Compound & Space group & Method & Result \\
\hline
Ba2Au3Bi & Fmmm & r2SCAN & absorptive part of the interband relative permittivity at 0.5 eV 14; absorptive part of the interband relative permittivity at 0.75 eV 26; absorptive part of the interband relative permittivity at 1 eV 16; absorptive part of the interband relative permittivity at 1.25 eV 19; absorptive part of the interband relative permittivity at 1.5 eV 16; absorptive part of the interband relative permittivity at 2 eV 10 \\
Ti2AgN & Pmmn & r2SCAN & absorptive part of the interband relative permittivity at 3 eV 13; absorptive part of the interband relative permittivity at 5 eV 7.9 \\
Sc$_4$Pt$_2$In$_5$ & P2/m, monoclinic & r2SCAN & absorptive part of the interband relative permittivity at 3 eV 12; absorptive part of the interband relative permittivity at 5 eV 8.3 \\
BaNi$_4$Si$_{12}$ & Im$\bar{3}$, cubic & r2SCAN & absorptive part of the interband relative permittivity at 0.5 eV 101; absorptive part of the interband relative permittivity at 0.75 eV 81; absorptive part of the interband relative permittivity at 1 eV 60; absorptive part of the interband relative permittivity at 1.25 eV 40; absorptive part of the interband relative permittivity at 1.5 eV 26; absorptive part of the interband relative permittivity at 2 eV 25 \\
Sc$_4$PbC$_2$S & P$\bar{6}$m2, hexagonal & r2SCAN & absorptive part of the interband relative permittivity at 3 eV 9.1; absorptive part of the interband relative permittivity at 5 eV 7.8 \\
Ca$_2$PdPt$_3$ & R$\bar{3}$m, rhombohedral & r2SCAN & absorptive part of the interband relative permittivity at 0.5 eV 63; absorptive part of the interband relative permittivity at 0.75 eV 32; absorptive part of the interband relative permittivity at 1 eV 24; absorptive part of the interband relative permittivity at 1.25 eV 31; absorptive part of the interband relative permittivity at 1.5 eV 32; absorptive part of the interband relative permittivity at 2 eV 15 \\
C15 ZrV2 & Fd-3m & r2SCAN & absorptive part of the interband relative permittivity at 3 eV 17; absorptive part of the interband relative permittivity at 5 eV 9.5 \\
Pd$_9$AuIn$_2$ & P4/mmm, tetragonal & r2SCAN & absorptive part of the interband relative permittivity at 3 eV 10; absorptive part of the interband relative permittivity at 5 eV 5.5 \\
BaCa$_3$Pd$_8$ & P3m1, trigonal & r2SCAN & absorptive part of the interband relative permittivity at 3 eV 11; absorptive part of the interband relative permittivity at 5 eV 5.4 \\
BaNi$_2$Zn$_9$ & I4$_1$/amd, tetragonal & r2SCAN & absorptive part of the interband relative permittivity at 0.5 eV 118; absorptive part of the interband relative permittivity at 0.75 eV 67; absorptive part of the interband relative permittivity at 1 eV 38; absorptive part of the interband relative permittivity at 1.25 eV 27; absorptive part of the interband relative permittivity at 1.5 eV 26; absorptive part of the interband relative permittivity at 2 eV 23 \\
HfZrInC & R3m & r2SCAN & absorptive part of the interband relative permittivity at 3 eV 14; absorptive part of the interband relative permittivity at 5 eV 8.9 \\
HfTiSbAs & P$\bar{6}$m2, hexagonal & r2SCAN & absorptive part of the interband relative permittivity at 3 eV 17; absorptive part of the interband relative permittivity at 5 eV 9.2 \\
ScTiB$_4$ & P6/mmm, hexagonal & r2SCAN & absorptive part of the interband relative permittivity at 0.5 eV 23; absorptive part of the interband relative permittivity at 0.75 eV 9.4; absorptive part of the interband relative permittivity at 1 eV 5.3; absorptive part of the interband relative permittivity at 1.25 eV 6.8; absorptive part of the interband relative permittivity at 1.5 eV 11; absorptive part of the interband relative permittivity at 2 eV 15 \\
Ag$_3$In$_2$Ga$_2$ & C2/m, monoclinic & r2SCAN & absorptive part of the interband relative permittivity at 3 eV 9.8; absorptive part of the interband relative permittivity at 5 eV 2.9 \\
LaCoCuGe$_2$ & I$\bar{4}$m2, tetragonal & r2SCAN & absorptive part of the interband relative permittivity at 0.5 eV 20; absorptive part of the interband relative permittivity at 0.75 eV 29; absorptive part of the interband relative permittivity at 1 eV 23; absorptive part of the interband relative permittivity at 1.25 eV 19; absorptive part of the interband relative permittivity at 1.5 eV 20; absorptive part of the interband relative permittivity at 2 eV 15 \\
V4Ga2CN & P-3m1 & r2SCAN & absorptive part of the interband relative permittivity at 0.5 eV 69; absorptive part of the interband relative permittivity at 0.75 eV 42; absorptive part of the interband relative permittivity at 1 eV 26; absorptive part of the interband relative permittivity at 1.25 eV 19; absorptive part of the interband relative permittivity at 1.5 eV 16; absorptive part of the interband relative permittivity at 2 eV 20 \\
SrMg5Si3 & Cmcm & r2SCAN & absorptive part of the interband relative permittivity at 3 eV 26; absorptive part of the interband relative permittivity at 5 eV 4.8 \\
Ca3ZnGa3 & C2/m & r2SCAN & absorptive part of the interband relative permittivity at 3 eV 9.4; absorptive part of the interband relative permittivity at 5 eV 5.3 \\
RhIn$_6$Ge$_2$ & P$\bar{6}$2m, hexagonal & r2SCAN & absorptive part of the interband relative permittivity at 0.5 eV 98; absorptive part of the interband relative permittivity at 0.75 eV 75; absorptive part of the interband relative permittivity at 1 eV 68; absorptive part of the interband relative permittivity at 1.25 eV 59; absorptive part of the interband relative permittivity at 1.5 eV 47; absorptive part of the interband relative permittivity at 2 eV 32 \\
Y$_2$NiZn$_3$ & Pmm2, orthorhombic & r2SCAN & absorptive part of the interband relative permittivity at 0.5 eV 108; absorptive part of the interband relative permittivity at 0.75 eV 58; absorptive part of the interband relative permittivity at 1 eV 37; absorptive part of the interband relative permittivity at 1.25 eV 24; absorptive part of the interband relative permittivity at 1.5 eV 15; absorptive part of the interband relative permittivity at 2 eV 10 \\
V$_3$Rh$_3$Ir$_2$ & Immm, orthorhombic & r2SCAN & absorptive part of the interband relative permittivity at 3 eV 28; absorptive part of the interband relative permittivity at 5 eV 8.1 \\
Y$_2$Rh$_2$Zn & Immm, orthorhombic & r2SCAN & absorptive part of the interband relative permittivity at 0.5 eV 33; absorptive part of the interband relative permittivity at 0.75 eV 39; absorptive part of the interband relative permittivity at 1 eV 38; absorptive part of the interband relative permittivity at 1.25 eV 19; absorptive part of the interband relative permittivity at 1.5 eV 15; absorptive part of the interband relative permittivity at 2 eV 14 \\
HfCu$_2$Zn & P6$_3$/mmc, hexagonal & r2SCAN & absorptive part of the interband relative permittivity at 0.5 eV 50; absorptive part of the interband relative permittivity at 0.75 eV 32; absorptive part of the interband relative permittivity at 1 eV 24; absorptive part of the interband relative permittivity at 1.25 eV 18; absorptive part of the interband relative permittivity at 1.5 eV 16; absorptive part of the interband relative permittivity at 2 eV 13 \\
Sc$_4$As$_3$S & Cmmm, orthorhombic & r2SCAN & absorptive part of the interband relative permittivity at 3 eV 10; absorptive part of the interband relative permittivity at 5 eV 9.0 \\